Computed values

Calculations on WAs2 (Cmc21) with OFR2 yield a formation energy per atom of -0.04 eV per atom.

With GGA-PBEsol, we obtain for LaTlS2 (No. 166) a formation energy per atom of -1.50 eV per atom.